| Crystal | Space group | Method | ΔE_f [eV atom⁻¹] |
|---|---|---|---|
| MgBeS₂ | Cm | r2SCAN | -1.37 |